Simulation summary

Compound, Symmetry, Case, Functional, Remark, Result
BaAu₂BP, "I4mm, tetragonal", -, SevenNet-l3i5 (machine-learned potential), doubtful: it relaxed to a cell whose proportions differ from the given one's by over 8%, enthalpy of formation -0.37 eV atom⁻¹
Mg₂CdHgSSe₃, "Amm2, orthorhombic", -, MACE-MPA-0 (machine-learned potential), -, G_VRH 15.68 GPa; Hill Young's modulus EH 41.93 GPa; frequency of the highest optical mode at Γ in the computed cell 297.1 cm^-1; Cd₃HgSSe₃–Mg₃HgSSe₃ mixing energy (Amm2 endmembers as reference) 4.103 meV atom⁻¹; Hill-averaged Poisson ratio 0.337; longitudinal acoustic velocity (polycrystalline average) 3.686 km s⁻¹
Pt2Si2S3O3, Cm, -, rSCAN, -, electron effective mass 0.81 m_0
Pb₂Sn₂SeTe₃, "R3m, rhombohedral", biaxially strained by +1% in the (0001) plane, PBEsol0, -, strain energy 1.245 meV atom⁻¹; average in-plane stress (tensile positive) 0.629 GPa
Rb₂PdCdHgCl₈, "Cm, monoclinic", -, mBEEF, -, calculated band gap Eg 2.20 eV
Cu2MgSiTe4, I-42m, -, SCAN, -, enthalpy of formation -0.30 eV atom⁻¹
PbGe₂Si₅, "P3m1, trigonal", -, MS1, -, V/N 22.7 Å³ per atom
Hf2ZrS2Se4, C2/m, -, HSE06+D3(BJ), -, enthalpy of formation -1.65 eV atom⁻¹
gallium tantalate (GaTaO₄), "C2/m, monoclinic", -, DFT-r2SCAN, -, static dielectric constant κ 13.2
RbSnGaF₆, "P1, triclinic", -, PET-MAD-S 1.6 (machine-learned potential), doubtful, G_VRH 14.08 GPa; Hill Young's modulus EH 34.96 GPa; Hill-averaged Poisson ratio 0.241; longitudinal acoustic velocity (polycrystalline average) 3.048 km s⁻¹; shear sound speed (polycrystalline) 1.780 km s⁻¹; Debye temperature from elastic constants 232.7 K
TiAg₂Al₃, "Pm, monoclinic", at the lattice parameters of TiCu₂Al₃, DFT-r2SCAN, -, average distance from each atom to its closest neighbor 2.577 Å; average Ag-site bond length (first coordination sphere) 2.688 Å
BaMg₂P₂O₈, "P3̄, trigonal", -, WC, -, calculated band gap Eg 4.95 eV